| Compound | Space group | Case | Functional | Lattice parameter a [angstrom] | Lattice parameter c [angstrom] | Average nearest-neighbor distance at the doped site [angstrom] | Change in cell volume per atom [%] |
|---|---|---|---|---|---|---|---|
| Rb2PdI2Br4 | I4/mmm | tellurium replacing bromine (Te_Br), 1 out of 16 | DFT-r2SCAN | 8.423 | 8.935 | 2.591 | 0.527 |